Task: estimate the r²SCAN result for Cd4 Hg1 S3 Se2 [Imm2].
Answer: directionally averaged hole effective mass (harmonic mean) 0.250 m₀

Task: estimate the r²SCAN+rVV10 result for Zr(Ti) (6-fold site) in Ni4 Si4 Ti3 [C2/m] (on 1 of 9 sublattice sites).
Answer: computed HOMO-LUMO gap 0.000 eV

Q: What does PBEsol give for Pd1 Pt1 Sc1 Zr1 [F4̄3m]?
A: The ΔH_f is -0.92 eV/atom.

Task: estimate the r²SCAN+D3(BJ) result for a sheet of HfZr2S6 [P-31m] (3 layers).
Answer: IP 6.73 eV

Q: What does r²SCAN give for the (0001) surface of Fe3Ir [R-3m] (4.3 Å film) (remark: doubtful: it includes the strain energy of another functional's geometry)?
A: The surface energy is 2.71 J m-2.

Q: What does OFR2 give for neutral Fe(Cr) in Al1 Cr1 Fe1 W1 [F4̄3m] (supercell size: 32 atoms) (remark: doubtful)?
A: The average DOS within approximately ±0.4 eV of the Fermi level is 0.756 states/eV per atom, the spin polarization near E_F is -57.92 %, the M_tot per cell is 5.987 μB and the maximum spin magnetic moment on a single atom is 0.823 μB.

Q: What does MS2 give for Sb(Cu) in 2H-CuAlO₂ (on 1 of 8 sublattice sites) (remark: doubtful: the moment doesn't fit the electron count, so bands are partly filled on this k-mesh)?
A: The M_tot per cell is 0.999 μB and the maximum spin magnetic moment on a single atom is 0.175 μB.

Task: estimate the optB88-vdW result for the (110) face of Al5 Cu1 Rh4 [P4/mmm] (8.4 Å thin film) (remark: doubtful: it includes the strain energy of another functional's geometry).
Answer: surface energy 1.85 J m-2

Task: estimate the HISS result for La3 Mo2 N6 W1 [C2/m].
Answer: average DOS within approximately ±0.4 eV of the Fermi level 0.229 states/eV per atom and ΔE_mix vs. P4/mmm LaMoN₂ and P4/mmm LaWN₂ -8.794 meV atom⁻¹

Q: What does r²SCAN give for ZrCoPt2 [P4/mmm]?
A: The a-axis length is 3.921 Å and the lattice parameter c is 3.973 Å.

Task: estimate the r²SCAN+rVV10 result for F8 Hf1 Sn2 [C2/m].
Answer: directionally averaged hole effective mass (harmonic mean) 1.106 m₀

Q: What does HSE06 give for the (100) face of Ga1 I5 Rb4 [I4] (11.2 Å thin film)?
A: The IP is 5.41 eV.

Q: What does AM05 give for neutral Ga(Se) (site 4 of 7) in a sheet of Ga2 In6 Se7 Te1 (supercell size: 32 atoms) (remark: doubtful)?
A: The computed maximum gap around the Fermi energy is 0.513 eV.

Task: estimate the HSE06 result for Cd2 Hg1 Mg1 S4 [Pm].
Answer: computed maximum gap around the Fermi energy 2.070 eV and computed HOMO-LUMO gap 2.070 eV

Q: What does AM05 give for Fe(Ni) (8-fold site) in Ni5 Si3 [P6₃/mcm] (on 1 of 20 sublattice sites)?
A: The average DOS within approximately ±0.4 eV of the Fermi level is 0.392 states/eV per atom.

Q: What does AM05 give for Ag(Rh) in Pt1 Rh1 Sc1 Sn1 [I4̄m2] (on 1 of 8 sublattice sites) (remark: doubtful: it includes the strain energy of another functional's geometry)?
A: The energy of substitution is 1.28 eV.

Task: estimate the r²SCAN+rVV10 result for In substituting for Sn (site 1 of 2) in PbSn3Te4 [Cmmm] (1 in 12) (remark: doubtful: it includes the strain energy of another functional's geometry).
Answer: energy of substitution -0.03 eV

Q: What does r²SCAN give for the (010) surface of Fe2Pt3 [Fdd2] (6.5 Å film)?
A: The magnetic moment is 1.51 μB per atom.

Task: estimate the r²SCAN result for the (101̄0) face of Au3 Cu1 In2 Sn6 [P3̄m1] (11.4 Å thin film).
Answer: average nearest-neighbor distance 2.766 Å, vertical distance between the film's topmost and bottommost nuclei 10.15 Å and minimum interatomic distance 2.653 Å

Q: What does r²SCAN give for Fr4 Mg2 S1 Se3 [Cm]?
A: The cell volume per atom is 38.1 Å³/atom.

Q: What does rVV10 give for F6 In1 Pt1 [C2/m] (remark: without LO-TO splitting)?
A: The highest Γ-point phonon frequency is 496 1/cm.

Q: What does r²SCAN give for Mg(Zn) (site 2 of 3) in Ca6 Ga1 Zn5 [C2/m] (on 1 of 15 sublattice sites)?
A: The average DOS within approximately ±0.4 eV of the Fermi level is 0.574 states/eV per atom.

Q: What does PET-OMat-S (machine-learned potential) give for the (010) face of Fe1 Ge1 Nb1 [Pnma] (7.6 Å thin film)?
A: The surface energy is 2.13 J m-2.

Q: What does PBEsol give for neutral Al(Ga) (site 1 of 2) in Al1 Ga6 In1 N8 [P4̄m2] (32-atom supercell, referenced to the pure elements)?
A: The ΔE_f is -1.73 eV.

Task: estimate the vdW-DF-C09 result for a neutral Zr-on-Hf antisite in HfZr3Bi4 [Pmmn] (32-atom cell).
Answer: average DOS within approximately ±0.4 eV of the Fermi level 0.599 states/eV per atom

Q: What does LDA give for the (110) face of Co1 H6 La1 Sr1 [F4̄3m] (5.1 Å thin film)?
A: The average DOS within approximately ±0.2 eV of the Fermi level is 0.412 states/eV per atom, the spin polarization near E_F is 13.77 % and the maximum spin magnetic moment on a single atom is 0.064 μB.

Task: estimate the LDA result for Hg2 Sn2 Sr3 [Immm].
Answer: average DOS within approximately ±0.4 eV of the Fermi level 0.470 states/eV per atom

Task: estimate the MACE-MPA-0 (machine-learned potential) result for Ni4 Pt4 Ru4 Ta3 Ti1 [Immm].
Answer: bulk elastic modulus 262 GPa

Task: estimate the OFR2 result for neutral v(Sn) in Pd1 Sn1 Ti6 [Pm3̄] (32-atom supercell, referenced to the pure elements) (remark: doubtful: it includes the strain energy of another functional's geometry).
Answer: ΔE_f 4.07 eV

Q: What does r²SCAN give for neutral Ca(Rh) in Ca1 Mg4 Rh1 [Pmma] (supercell size: 48 atoms)?
A: The mean radial displacement of the defect's first coordination shell (positive outward) is 0.296 Å and the max. displacement of host atoms is 0.609 Å.

Q: What does HISS give for the (001) face of B4 Co2 Ta1 [Immm] (18.5 Å thin film) (remark: doubtful: it includes the strain energy of another functional's geometry)?
A: The surface energy is 3.25 J m-2.

Q: What does HSE06 give for the (101) face of Nb2 Si1 [I4/mcm] (7.8 Å thin film)?
A: The computed band gap is 0.00 eV.